Simulation summary

crystal	space group	theory	polycrystalline shear modulus in the Voigt-Reuss-Hill approximation [GPa]	Young's modulus (Voigt–Reuss–Hill average) [GPa]	ν_VRH	longitudinal sound velocity vl (polycrystalline) [km s⁻¹]	transverse sound velocity vt of the polycrystalline aggregate [km s⁻¹]	θD from the mean sound velocity [K]
Zr₃Si₃N₈	No. 44	MACE-MPA-0 (machine-learned potential)	60.44	158.4	0.310	6.898	3.618	525.1